{"compound": "mawbyite (H2PbFe2As2O10)", "system": "magnetic ordering: ferromagnetic", "method": "DFT-LDA", "largest spin moment on one atom [μB]": 4.169}
{"compound": "ordered In0.25Ga0.75P0.5As0.5", "space_group": "Pmm2", "system": "(001) in-plane biaxial strain of +1%", "method": "PBE0@PBE", "calculated band gap [eV]": 2.1}
{"compound": "SrNi2As2", "space_group": "I4/mmm", "method": "DFT (PBE)", "remark": "without LO-TO splitting", "highest zone-center phonon [cm-1]": 224}
{"compound": "HfSSe", "space_group": "P3m1", "method": "GW (G0W0 from PBE)", "calculated band gap [eV]": 1.3}